Simulation summary

1. monoclinic Ru<sub>2</sub>GaB in No. 11, Zn atom occupying a Ga lattice site, 1 of 8 replaced: HSE06 average DOS within approximately ±0.4 eV of the Fermi level 0.229 states/eV per atom
2. In6Al5GeP10Sb2 in P3m1, middle pair: PBEsol average DOS within approximately ±0.4 eV of the Fermi level 0.140 states/eV per atom
3. rhombohedral Y<sub>2</sub>Ir<sub>3</sub>Ga in No. 166, Al atom occupying a Ga lattice site, 1 of 4 replaced: r2SCAN average DOS within approximately ±0.4 eV of the Fermi level 0.583 states/eV per atom
4. monoclinic IrAg<sub>2</sub>Zn<sub>5</sub> in No. 12: PBEsol average DOS within approximately ±0.4 eV of the Fermi level 0.292 states/eV per atom
5. hexagonal RuO<sub>3</sub> (ruthenium(VI) oxide) in No. 182, P atom occupying an O lattice site, 1 of 18 replaced: r2SCAN+rVV10 average DOS within approximately ±0.4 eV of the Fermi level 0.478 states/eV per atom
6. hexagonal Mg<sub>3</sub>YCu<sub>3</sub> in No. 176: SOGGA average DOS within approximately ±0.4 eV of the Fermi level 0.464 states/eV per atom
7. tetragonal Ge<sub>13</sub>C in No. 119, neutral vacant Ge site (site 5 of 7), calculated in a cell of 28 atoms: GFN1-xTB (tight binding) average DOS within approximately ±0.4 eV of the Fermi level 0.262 states/eV per atom
8. monoclinic SnGe<sub>11</sub> in No. 8, Bi atom occupying a Sn lattice site, 1 of 4 replaced: HSE06 average DOS within approximately ±0.4 eV of the Fermi level 0.133 states/eV per atom
9. trigonal ordered Hf<sub>0.2</sub>Ti<sub>0.8</sub>S<sub>0.8</sub>Se<sub>1.2</sub> in No. 156, Sb atom occupying a Ti lattice site (site 2 of 4), with 6.25% antimony: HSE06+D3(BJ) average DOS within approximately ±0.4 eV of the Fermi level 0.169 states/eV per atom
10. Cu2Sb-type manganese aluminum germanide, Ni atom occupying a Ge lattice site, with 12.5% nickel: HSE06 average DOS within approximately ±0.4 eV of the Fermi level 0.322 states/eV per atom, near-E<sub>F</sub> spin polarization -28.90 %, total magnetization of the cell 26.25 Bohr magnetons, largest on-site spin moment 3.485 Bohr magnetons
11. Hf3AlN in Cmcm, Ag substituting for Hf (14-fold site), 1 in 18: r2SCAN+rVV10 average DOS within approximately ±0.4 eV of the Fermi level 0.479 states/eV per atom
12. trigonal Y<sub>3</sub>NiIn<sub>3</sub>Si<sub>2</sub> in No. 157, neutral vacant Y site, calculated in a cell of 27 atoms: PBEsol average DOS within approximately ±0.4 eV of the Fermi level 0.434 states/eV per atom
13. monoclinic Y<sub>3</sub>Fe<sub>2</sub>Ge<sub>7</sub> in No. 10: mBEEF average DOS within approximately ±0.4 eV of the Fermi level 0.560 states/eV per atom
14. SrMg2Zn2In2 in R-3m: r2SCAN+SOC average DOS within approximately ±0.4 eV of the Fermi level 0.281 states/eV per atom
15. Nb4N5 in I4/m: r2SCAN average DOS within approximately ±0.4 eV of the Fermi level 0.222 states/eV per atom
16. Ti3CrN4 in Pmmm, neutral Cr-on-Ti antisite (site 1 of 2), 32-atom cell: HSE06 average DOS within approximately ±0.4 eV of the Fermi level 0.239 states/eV per atom, near-E<sub>F</sub> spin polarization -25.22 %, total magnetization of the cell 10.19 Bohr magnetons, largest on-site spin moment 2.496 Bohr magnetons
17. cubic Ta<sub>3</sub>Mo in No. 225: LDA average DOS within approximately ±0.4 eV of the Fermi level 1.109 states/eV per atom
18. PtTe2 in P-3m1, Sb substituting for Te, 1 in 18: MS-PBEl average DOS within approximately ±0.4 eV of the Fermi level 0.365 states/eV per atom
19. tetragonal Sc<sub>3</sub>In<sub>2</sub>Al in No. 123: LAK average DOS within approximately ±0.4 eV of the Fermi level 0.721 states/eV per atom
20. tetragonal YSc<sub>2</sub>GaN in No. 123: r2SCAN+D3(BJ)-ATM average DOS within approximately ±0.4 eV of the Fermi level 0.434 states/eV per atom
21. hexagonal ordered Zr<sub>0.5</sub>Ti<sub>0.5</sub>As in No. 186: r2SCAN average DOS within approximately ±0.4 eV of the Fermi level 0.442 states/eV per atom
22. hexagonal Ag<sub>6</sub>InSb in No. 187: PBEsol average DOS within approximately ±0.4 eV of the Fermi level 0.292 states/eV per atom
23. tetragonal Zr<sub>8</sub>CN<sub>7</sub> in No. 123: r2SCAN average DOS within approximately ±0.4 eV of the Fermi level 0.295 states/eV per atom
24. LaPd5Ag2 in C2/m: WC average DOS within approximately ±0.4 eV of the Fermi level 0.349 states/eV per atom
25. Ti4GaC2As in P-6m2, Ta substituting for Ti (site 2 of 2), 1 in 16: r2SCAN average DOS within approximately ±0.4 eV of the Fermi level 0.453 states/eV per atom
26. cubic Ca<sub>6</sub>YSe<sub>8</sub> in No. 225, neutral vacant Se site (6-fold site), calculated in a cell of 30 atoms: rev-vdW-DF2 average DOS within approximately ±0.4 eV of the Fermi level 0.052 states/eV per atom
27. WMo3CrC5 in Amm2, Co substituting for Cr, 1 in 5: vdW-DF-C09 average DOS within approximately ±0.4 eV of the Fermi level 0.277 states/eV per atom
28. tetragonal ordered CaPd<sub>2</sub>Sn<sub>0.5</sub>Si<sub>1.5</sub> in No. 115, Al atom occupying a Si lattice site (5-fold site), 1 of 12 replaced: HSE06 average DOS within approximately ±0.4 eV of the Fermi level 0.382 states/eV per atom
29. trigonal Cr<sub>4</sub>VTe<sub>8</sub> in No. 164, Ti atom occupying a Cr lattice site (8-fold site), 1 of 8 replaced: N12 average DOS within approximately ±0.4 eV of the Fermi level 0.601 states/eV per atom, near-E<sub>F</sub> spin polarization 42.57 %, total magnetization of the cell 22.31 Bohr magnetons, largest on-site spin moment 2.769 Bohr magnetons
30. Sc6As2Te3Se in P-1, P substituting for Te (site 1 of 2), 1 in 9: r2SCAN+SOC average DOS within approximately ±0.4 eV of the Fermi level 0.481 states/eV per atom
31. tetragonal ordered YCu<sub>2</sub>Ga<sub>0.5</sub>Al<sub>1.5</sub> in No. 115, Si atom occupying a Ga lattice site, 1 of 4 replaced: r2SCAN average DOS within approximately ±0.4 eV of the Fermi level 0.435 states/eV per atom
32. Rh2Pd in I4/mmm, Cu substituting for Rh, 1 in 18: LDA average DOS within approximately ±0.4 eV of the Fermi level 1.607 states/eV per atom